Calculated properties

the gas-phase dissociation GeHEt2 → GeEt2 + H was studied in r2SCAN-D4//ωB97X-D3(BJ) (remark: not checked against measurements), where its ΔE$_{diss}$(0 K) equals 2.46 eV.
the gas-phase dissociation AlH(OMe) → Al(OMe) + H was studied in r2SCAN-D4//ωB97X-D3(BJ) (remark: not checked against measurements), where its ΔE$_{diss}$(0 K) equals 1.66 eV.
the gas-phase dissociation AuMe(C2H4) → AuMe + C2H4 was studied in B2GP-PLYP-D3(BJ)//ωB97X-D3(BJ) (remark: not checked against measurements), where its ΔE$_{diss}$(0 K) equals 1.22 eV.
the loss of CF$_{3}$ from CF$_{3}$CH$_{2}$CHF$_{2}$ to give CHF$_{2}$CH$_{2}$ in the gas phase (parent molecule: 1,1,1,3,3-pentafluoropropane) was studied in ωB97M-V//ωB97X-D3(BJ) (remark: not checked against measurements), where its ΔE$_{diss}$(0 K) equals 4.31 eV.
Within ωB97M-V//ωB97X-D3(BJ), the loss of CF$_{3}$ from C$_{5}$F$_{10}$O to give CF$_{3}$CFC(O)CF$_{3}$ in the gas phase (parent molecule: perfluoro(3-methyl-2-butanone)) (remark: not checked against measurements) is found to have a ΔE$_{diss}$(0 K) of 3.41 eV.
the loss of OH from YO(OH) to give YO in the gas phase was studied in ωB97M-V//ωB97X-D3(BJ) (remark: not checked against measurements), where its ΔE$_{diss}$(0 K) equals 4.66 eV.
Within r2SCAN-D4//ωB97X-D3(BJ), gas-phase PtOCl$_{2}$ fragmenting into PtOCl and atomic chlorine (remark: not checked against measurements; a ground state's spin is unsure) is found to have a ΔE$_{diss}$(0 K) of 2.33 eV.
Within PBE0-D3(BJ)//ωB97X-D3(BJ), gas-phase Mo(CO)2(PH3) fragmentation yielding Mo(CO)2 and PH3 (remark: not checked against measurements; a ground state's spin is unsure) is found to have a ΔE$_{diss}$(0 K) of 1.95 eV.
Within B2GP-PLYP-D3(BJ)//ωB97X-D3(BJ), gas-phase TaCl$_{3}$ fragmenting into TaCl$_{2}$ and atomic chlorine (remark: not checked against measurements; a ground state's spin is unsure) is found to have a ΔE$_{diss}$(0 K) of 4.87 eV.
the loss of CF$_{3}$ from SnH(CF$_{3}$) to give SnH in the gas phase was studied in CCSD(T)//ωB97X-D3(BJ) (remark: not checked against measurements), where its ΔE$_{diss}$(0 K) equals 2.38 eV.
the gas-phase dissociation Ru(allyl)Br(CO)2 → Ru(allyl)(CO)2 + Br was studied in r2SCAN-D4//ωB97X-D3(BJ) (remark: not checked against measurements), where its ΔE$_{diss}$(0 K) equals 2.77 eV.
the gas-phase dissociation Zr(NEt2)4 → Zr(NEt2)3 + NEt2 was studied in PBE0-D3(BJ)//ωB97X-D3(BJ) (remark: not checked against measurements), where its ΔE$_{diss}$(0 K) equals 3.64 eV.
the gas-phase dissociation WOI2 → WOI + I was studied in r2SCAN-D4//ωB97X-D3(BJ) (remark: not checked against measurements), where its ΔE$_{diss}$(0 K) equals 3.41 eV.
the gas-phase dissociation Ru(OMe) → Ru + OCH3 was studied in CCSD(T)//ωB97X-D3(BJ) (remark: not checked against measurements; an atom's spin-orbit lowering may be too small), where its ΔE$_{diss}$(0 K) equals 2.79 eV.
the gas-phase dissociation TeH → Te + H was studied in CCSD(T)//ωB97X-D3(BJ) (remark: not checked against measurements), where its ΔE$_{diss}$(0 K) equals 2.70 eV.
the loss of NSi$_{2}$H$_{6}$ from BCl$_{2}$(NSi$_{2}$H$_{6}$) to give BCl$_{2}$ in the gas phase was studied in CCSD(T)//ωB97X-D3(BJ) (remark: not checked against measurements), where its ΔE$_{diss}$(0 K) equals 5.88 eV.
Within ωB97M-V//ωB97X-D3(BJ), the gas-phase dissociation Rh(hfac)(C2H4)2 → Rh(C2H4)2 + hfac (hfac: hexafluoroacetylacetonato) (remark: not checked against measurements) is found to have a ΔE$_{diss}$(0 K) of 4.00 eV.
the gas-phase dissociation GaCl(NMe3) → Ga(NMe3) + Cl was studied in B2GP-PLYP-D3(BJ)//ωB97X-D3(BJ) (remark: not checked against measurements), where its ΔE$_{diss}$(0 K) equals 4.81 eV.
gas-phase Hf(SiH$_{3}$)Cl$_{3}$ fragmenting into Hf(SiH$_{3}$)Cl$_{2}$ and atomic chlorine was studied in B2GP-PLYP-D3(BJ)//ωB97X-D3(BJ) (remark: not checked against measurements), where its ΔE$_{diss}$(0 K) equals 5.46 eV.
Within r2SCAN-D4//ωB97X-D3(BJ), the gas-phase dissociation CHF=CF → CHF + CF (parent molecule: 1,2-difluorovinyl radical) (remark: not checked against measurements) is found to have a ΔE$_{diss}$(0 K) of 4.77 eV.
Within ωB97M-V//ωB97X-D3(BJ), the gas-phase dissociation InMe2(NEtMe) → InMe2 + NEtMe (remark: not checked against measurements) is found to have a ΔE$_{diss}$(0 K) of 2.66 eV.
gas-phase AlF(OH) fragmenting into Al(OH) and atomic fluorine was studied in B2GP-PLYP-D3(BJ)//ωB97X-D3(BJ) (remark: not checked against measurements), where its ΔE$_{diss}$(0 K) equals 4.64 eV.
Within B2GP-PLYP-D3(BJ)//ωB97X-D3(BJ), the gas-phase dissociation ReO(OMe) → Re(OMe) + O (remark: not checked against measurements) is found to have a ΔE$_{diss}$(0 K) of 7.25 eV.
the dissociation of gaseous HfS into Hf and S atoms was studied in r2SCAN-D4//ωB97X-D3(BJ) (remark: not checked against measurements; includes a large, rough spin-orbit shift; an atom's spin-orbit lowering may be too small), where its ΔE$_{diss}$(0 K) equals 5.85 eV.
the gas-phase dissociation IrCp(C4H6) → IrCp + 1,3-C4H6 (ligand: butadiene) was studied in r2SCAN-D4//ωB97X-D3(BJ) (remark: not checked against measurements), where its ΔE$_{diss}$(0 K) equals 4.70 eV.
Within PBE0-D3(BJ)//ωB97X-D3(BJ), gas-phase TiF$_{2}$Cl$_{2}$ fragmenting into TiF$_{2}$Cl and atomic chlorine (remark: not checked against measurements) is found to have a ΔE$_{diss}$(0 K) of 3.91 eV.
Within ωB97M-V//ωB97X-D3(BJ), the gas-phase dissociation Ga(EtCp) → Ga + EtCp (remark: not checked against measurements) is found to have a ΔE$_{diss}$(0 K) of 3.51 eV.
Within ωB97M-V//ωB97X-D3(BJ), the gas-phase dissociation ZnMe2(NH3) → ZnMe(NH3) + CH3 (remark: not checked against measurements) is found to have a ΔE$_{diss}$(0 K) of 3.21 eV.
Within CCSD(T)//ωB97X-D3(BJ), the gas-phase dissociation AlH(OSiMe3) → Al(OSiMe3) + H (remark: not checked against measurements) is found to have a ΔE$_{diss}$(0 K) of 1.42 eV.
Within r2SCAN-D4//ωB97X-D3(BJ), the gas-phase dissociation InCl3(NMe3) → InCl2(NMe3) + Cl (remark: not checked against measurements) is found to have a ΔE$_{diss}$(0 K) of 4.00 eV.
Within B2GP-PLYP-D3(BJ)//ωB97X-D3(BJ), gas-phase CH$_{3}$CCl$_{3}$ fragmenting into CH$_{3}$CCl$_{2}$ and atomic chlorine (parent molecule: 1,1,1-trichloroethane) (remark: not checked against measurements) is found to have a ΔE$_{diss}$(0 K) of 3.04 eV.
the gas-phase dissociation n-C3F7OCH3 → CH3OCF2CFCF3 + F (parent molecule: heptafluoropropyl methyl ether) was studied in ωB97M-V//ωB97X-D3(BJ) (remark: not checked against measurements), where its ΔE$_{diss}$(0 K) equals 5.01 eV.